Simulation summary

KNaMgTiO4 in I-4 | DFT-r2SCAN | mass density 2.83 g/cm^3 | cohesive energy (E_coh) 5.14 eV per atom
SrAlSi in P-6m2 | r2SCAN+rVV10 | mass density 3.20 g/cm^3 | energy relative to competing phases -40 meV/atom | cohesive energy (E_coh) 3.98 eV per atom | density of states at the Fermi energy 0.38 per eV per atom
CaPd3In2 in P6mm | DFT-r2SCAN | mass density 7.91 g/cm^3 | energy relative to competing phases -31 meV/atom | cohesive energy (E_coh) 3.91 eV per atom | density of states at the Fermi energy 0.23 per eV per atom
Ruddlesden-Popper Ca3Ti2O7 | DFT-r2SCAN | mass density 3.81 g/cm^3 | energy relative to competing phases 11 meV/atom | cohesive energy (E_coh) 6.36 eV per atom [lab value: density 3.75 g/cm³ (annealed at 1200 C)]
thallium cadmium chloride in Pnma | r2SCAN+rVV10 | mass density 5.46 g/cm^3 | energy relative to competing phases -30 meV/atom | cohesive energy (E_coh) 2.90 eV per atom [lab value: TlCdCl3 (phase not stated): density 5.31 g/cm³]
ScO(OH)·H2O in P21 | r2SCAN+D4 | mass density 2.46 g/cm^3 | energy relative to competing phases 30 meV/atom [lab value: Sc(OH)3 (Im-3): density 2.65 g/cm³]
ScHg4H3 in P3m1 | DFT-PBEsol | mass density 10.69 g/cm^3 | density of states at the Fermi energy 0.16 per eV per atom
lithium tetrafluoroaluminate in C2/c | DFT-r2SCAN | mass density 2.60 g/cm^3 | energy relative to competing phases 13 meV/atom | cohesive energy (E_coh) 5.09 eV per atom